[r²SCAN] amorphous mixed oxide of indium, gallium and zinc in the atomic proportions 1:1:4, O atom (bonded to 2 In and 2 Zn at 2.01 to 2.15 Å), no defects, quench #5 (remark: such values missed their lab check; a learned potential made the glass): quadrupole coupling C_Q of ¹⁷O = 1.85 MHz, field-gradient asymmetry η = 0.77
[LAK ΔSCF on r²SCAN geometries] amorphous In-Zn oxide (In:Zn = 1:2), O atom (neighbours Zn at 1.98 Å (which has 4 O), In at 2.12 Å (5 O), In at 2.21 Å (4 O); 3.75 Å from the defect) at an O vacancy holding one H (charge -1; as H on metal; the missing O was bonded to 3 In and 1 Zn; nearest metals In at 2.2 Å, In at 2.2 Å, Zn at 2.3 Å, In at 2.3 Å and In at 3.1 Å) (remark: not checked against measurements; a learned potential made the glass; it may ionize in a larger cell; metals trap two of the electrons, and in HSE06 such forms are almost never as stable as charge +1; without the cell's charged background, about 0.2 eV higher per unit of positive charge): core-level O 1s binding-energy shift (relative to its element's mean in the defect-free film) = -1.05 eV